First-principles data

According to ωB97M-V//ωB97X-D3(BJ), the gas-phase dissociative ionization e⁻ + Nb(NtBu)(NEt2) → Nb(NtBu)⁺ + NEt2 + 2 e⁻ (remark: not checked against measurements; a ground state's spin is unsure) has a thermochemical onset at 0 K of 9.57 eV.
At the rev-vdW-DF2 level, BO adsorbed on Mo(110) shows a minimum bond length from adsorbed-species boron to surface molybdenum of 2.11 Å, a minimum bond length from adsorbed-species oxygen to surface molybdenum of 2.25 Å and a B-O bond length of the adsorbed species of 1.33 Å.
According to rev-vdW-DF2, the reaction Ru(tmm)(CO)3* → Ru(tmm)(CO)2* + CO* on Ru/Si-terminated CsCl-type RuSi(110) (tmm: trimethylenemethane) (remark: this method puts whole depositions too far uphill) has a reaction energy relative to isolated adsorbed species, without coadsorbate interactions of -2.39 eV.
At the transition-state theory on CCSD(T)//PBE0-D3(BJ) level, the gas-phase reaction GaEt3 + HF → GaEt2F + C2H6 (remark: not checked against measurements; the barrier from the reactants' complex may be much higher) shows a common logarithm of the pseudo-unimolecular rate constant in s⁻¹ at 200 °C with the co-reactant at 100 Pa of 0.6, a common logarithm of the pseudo-unimolecular rate constant in s⁻¹ at 300 °C with the co-reactant at 100 Pa of 1.0 and a common logarithm of the pseudo-unimolecular rate constant in s⁻¹ at 400 °C with the co-reactant at 100 Pa of 1.3.